Calculated properties

NaCl-type MgO–ZnO superlattice with (110) orientation, 2:2 cation layers per repeat, no external stress by HSE06 on r2SCAN+rVV10 geometries (remark: not checked against measurements) → energy with respect to 0.5 rock-salt MgO + 0.5 wurtzite ZnO 128.3 meV per formula unit
MgO in the rock-salt structure with Zn occupying 8 of the 16 Mg sites in the cell, quasi-random site occupation (one cell), zero-stress geometry by DFT-LDA (remark: not checked against measurements) → energy with respect to 0.5 rock-salt MgO + 0.5 wurtzite ZnO 97.1 meV per formula unit